{"compound": "Ce2YRu2 intermetallic", "space_group": "C2/c", "method": "DFT-r2SCAN", "absorption cross section per unit volume of a small sphere in water from 400 to 700 nm [μm²/μm³]": 11, "absorption cross section per unit volume of a small sphere in water from 700 to 1350 nm [μm²/μm³]": 4.6}
{"compound": "RbV2O13I3", "space_group": "Ima2", "method": "r2SCAN shifted to the HSE06 gap", "calculated E_onset − Eg [eV]": 0.06, "absorption threshold for vertical transitions at α = 10 μm⁻¹ [eV]": 3.22, "direct contribution to the absorption coefficient at 589 nm [per μm]": 0.00, "limiting efficiency of a 0.5-micrometre-thick solar cell based on the direct absorption spectrum [%]": 7.3}